Calculated properties

* cubic magnesium antimonide, (111) surface plane: DFT (r2SCAN) E_vac − E_VBM 4.6 eV; vs measured: Mg3Sb2 (P-3m1): ionisation energy = 3.8 eV (photoemission threshold)
* Br3CsCu2 (Cmcm, No. 63), (010) surface plane: r2SCAN+rVV10 E_vac − E_VBM 4.5 eV
* Bi2Li2Nb2O9 (P-3c1, No. 165), (0001) surface plane: DFT (r2SCAN) E_vac − E_VBM 5.0 eV
* AlBi2Cs3 (C2/m, No. 12), (20-1) surface plane: r2SCAN+rVV10 E_vac − E_VBM 2.5 eV
* AlCsSSe (P21/c, No. 14), (010) surface plane: DFT (r2SCAN) E_vac − E_VBM 4.7 eV
* lead zirconate (PbZrO3) (P21/c, No. 14), (100) surface plane: DFT (r2SCAN) E_vac − E_VBM 5.2 eV
* GaInK2Sn4 (P21, No. 4), (10-1) surface plane: r2SCAN+rVV10 E_vac − E_VBM 3.2 eV
* tetragonal TlInSe2 (I4/mcm), (110) surface: DFT (r2SCAN) E_vac − E_VBM 4.8 eV
* 2H-SnS2 (P-3m1), (0001) surface: r2SCAN+rVV10 E_vac − E_VBM 7.1 eV; vs measured: SnS2 (P-3m1): ionisation energy = 6.44 eV (single crystal, 300 K, slight surface contamination, possible band bending, XPS)
* antipolar orthorhombic zirconia, (211) surface plane: DFT (r2SCAN) E_vac − E_VBM 6.9 eV
* S4Sn5Te (Cmc21, No. 36), (010) surface plane: DFT (r2SCAN) E_vac − E_VBM 4.1 eV
* Ga2SnTe (I-42d), (110) surface: r2SCAN+rVV10 E_vac − E_VBM 4.6 eV